First-principles data

Mn2AgTe4 (Fd-3m, #227)
functional: GGA-PBEsol
density of states N(E) averaged over approximately EF ± 0.4 eV: 0.666 states/eV per atom
spin polarization near EF: -5.26 %
largest local magnetic moment (spin contribution): 3.213 Bohr magnetons

ordered W0.5Mo0.5N (Cc, #9), +1.5% (010) biaxial strain
functional: optB88-vdW
density of states N(E) averaged over approximately EF ± 0.4 eV: 0.361 states/eV per atom

WTiO4 (P2_1/c, #14), ε_[100] = +2%, uniaxial
functional: GGA-PBEsol
density of states N(E) averaged over approximately EF ± 0.4 eV: 0.549 states/eV per atom

HfZrMo4N6 (P312, #149)
functional: GGA-PBEsol
density of states N(E) averaged over approximately EF ± 0.4 eV: 0.312 states/eV per atom
VRH shear modulus G: 214.9 GPa
Young's modulus (Voigt–Reuss–Hill average): 530.3 GPa
elastic stiffness coefficient c11: 530.5 GPa
elastic stiffness coefficient c12: 201.5 GPa
elastic stiffness coefficient c13: 199.4 GPa

WAl4 (Cm), +1% biaxial strain in the (010) plane, other dimensions held
functional: GGA-PBE
remark: doubtful
density of states N(E) averaged over approximately EF ± 0.4 eV: 0.285 states/eV per atom

Cu7AuIn4 (P-6m2), at 8 GPa
functional: GGA-PBEsol
density of states N(E) averaged over approximately EF ± 0.4 eV: 0.200 states/eV per atom

VAsCl (Amm2, #38)
functional: rVV10
density of states N(E) averaged over approximately EF ± 0.4 eV: 0.708 states/eV per atom
largest local magnetic moment (spin contribution): 1.393 Bohr magnetons

Co6TiSiGe5 (P6mm), +1.5% uniaxial strain along [0001]
functional: DFT-LDA
density of states N(E) averaged over approximately EF ± 0.4 eV: 0.818 states/eV per atom
largest local magnetic moment (spin contribution): 0.000 Bohr magnetons

W3MoSi8 (C2/m), at 2.5 GPa
functional: GGA-PBEsol
density of states N(E) averaged over approximately EF ± 0.4 eV: 0.124 states/eV per atom

RhCu3Al8 (C2, #5), -2.4% (001) biaxial strain
functional: DFT-LDA
density of states N(E) averaged over approximately EF ± 0.4 eV: 0.339 states/eV per atom
strain energy per atom: 6.877 meV/atom
mean biaxial stress (tension positive): -3.427 GPa

Zr8Al2C3N3 (P-3m1)
functional: GGA-PBEsol
density of states N(E) averaged over approximately EF ± 0.4 eV: 0.382 states/eV per atom

Li4NbCu3O8 (C2/m)
functional: r²SCAN
density of states N(E) averaged over approximately EF ± 0.4 eV: 0.191 states/eV per atom
spin polarization near EF: -3.15 %
largest local magnetic moment (spin contribution): 0.873 Bohr magnetons

Ta4Nb3C7 (R-3m, #166), -1% (0001) biaxial strain
functional: GGA-PBE
density of states N(E) averaged over approximately EF ± 0.4 eV: 0.334 states/eV per atom
strain energy per atom: 4.374 meV/atom
mean biaxial stress (tension positive): -6.345 GPa

B6N5As (Cm)
functional: TPSS
density of states N(E) averaged over approximately EF ± 0.4 eV: 0.119 states/eV per atom

simple cubic Sb
functional: r²SCAN
remark: doubtful
density of states N(E) averaged over approximately EF ± 0.4 eV: 0.472 states/eV per atom

InCuO (Cmme)
functional: r²SCAN
remark: doubtful: the average over energy may be far from the value at the Fermi level itself, and can even change the other way
density of states N(E) averaged over approximately EF ± 0.4 eV: 0.147 states/eV per atom

ZrTiSe2S2 (P3m1), -0.5% biaxial strain in the (0001) plane
functional: DFT-LDA
density of states N(E) averaged over approximately EF ± 0.4 eV: 0.245 states/eV per atom

Nb4FeS8 (F-43m, #216)
functional: r²SCAN
density of states N(E) averaged over approximately EF ± 0.4 eV: 0.544 states/eV per atom
spin polarization near EF: -38.97 %
largest local magnetic moment (spin contribution): 3.522 Bohr magnetons

Pb7Ge3Sn4 (R3m, #160), external pressure of 1.5 GPa
functional: r²SCAN
density of states N(E) averaged over approximately EF ± 0.4 eV: 0.187 states/eV per atom

W2V2Se3Te5 (P3m1), spins alternating (0001) planes
functional: GGA-PBE
density of states N(E) averaged over approximately EF ± 0.4 eV: 0.347 states/eV per atom
largest local magnetic moment (spin contribution): 1.153 Bohr magnetons

TaNb7C4N4 (C2, #5)
functional: DFT-LDA
density of states N(E) averaged over approximately EF ± 0.4 eV: 0.532 states/eV per atom

ordered La5Ge1.5Si1.5 (P-62m, #189)
functional: r²SCAN
density of states N(E) averaged over approximately EF ± 0.4 eV: 0.846 states/eV per atom

Co3Ni3Sn4S4 (Cm, #8)
functional: GGA-PBE
density of states N(E) averaged over approximately EF ± 0.4 eV: 0.628 states/eV per atom

Sn5Cu3O8 (P4mm, #99)
functional: rVV10
density of states N(E) averaged over approximately EF ± 0.4 eV: 0.350 states/eV per atom

TlCd (P4/mmm, #123)
functional: r²SCAN
density of states N(E) averaged over approximately EF ± 0.4 eV: 0.406 states/eV per atom

FeCoNi2 (Pmm2), +1.6% biaxial strain in the (010) plane
functional: WC
density of states N(E) averaged over approximately EF ± 0.4 eV: 0.820 states/eV per atom
spin polarization near EF: -51.79 %
largest local magnetic moment (spin contribution): 2.849 Bohr magnetons

ZrNb3O8 (Pmmm, #47)
functional: DFT-LDA
density of states N(E) averaged over approximately EF ± 0.4 eV: 0.491 states/eV per atom

NbVN2 (Pmm2), -1.5% uniaxial strain along [100]
functional: GGA-PBEsol
density of states N(E) averaged over approximately EF ± 0.4 eV: 0.184 states/eV per atom
strain energy per atom: 3.661 meV/atom
uniaxial stress (+ tensile, − compressive): -8.269 GPa

ordered Zr0.5Ti0.5Si2 (C2/m, #12)
functional: vdW-DF-cx
density of states N(E) averaged over approximately EF ± 0.4 eV: 0.266 states/eV per atom

RuNb4VN6 (P3m1)
functional: DFT-LDA
density of states N(E) averaged over approximately EF ± 0.4 eV: 0.539 states/eV per atom

K2W3O9 (P-3m1)
functional: GGA-PBE
density of states N(E) averaged over approximately EF ± 0.4 eV: 0.165 states/eV per atom

ordered WGe0.8Si1.2 (Cm, #8), +1% (001) biaxial strain
functional: GGA-PBEsol
density of states N(E) averaged over approximately EF ± 0.4 eV: 0.183 states/eV per atom
strain energy per atom: 4.304 meV/atom
mean biaxial stress (tension positive): 4.818 GPa